Computed values

Ru(cyclo[CH2CHCHCHCHCH])(C6H6) adsorbed on Ru(10-11); rev-vdW-DF2; net Bader charge on the adsorbate: -0.64 e; work function change on adsorption (one adsorbate per 1.59 nm²): -1.06 eV; highest harmonic wavenumber of the adsorbate: 3068 cm-1